Computed values

- tetragonal Fe4CuZn4 (space group I4/mmm): DFT (r2SCAN) colour CIELAB (L*) 79, colour CIELAB (a*) 0.00, colour CIELAB (b*) 8, colour CIELAB (C*) 8
- cubic ZnCo4Se8 (space group F-43m): DFT (r2SCAN) unscreened plasma energy of free electrons 2.28 eV, lowest plasmon 20.62 eV, sunlight absorbed by an opaque piece 56 %, daylight through a 10 nm film 35 %, mean interband ε2 from 800 to 2500 nm 20
- Ba2Fe2O5 (space group P4/mmm): r2SCAN+U electron mass (in the ab plane) 0.95 m_e, electron mass (along c) 0.61 m_e
- Fe13Ir3 (space group Amm2): DFT (r2SCAN) sizes of spin moments (with spin-orbit coupling, Ir) 0.68 μB, net spin moment (with spin-orbit coupling) 38.16 μB per formula unit